First-principles data

1. InAg (P6/mmm, no. 191), Li substituting for Ag (Li_{Ag}), 1 of 18 replaced: r2SCAN+SOC density of states within about 0.4 eV of the Fermi level 0.344 states/eV per atom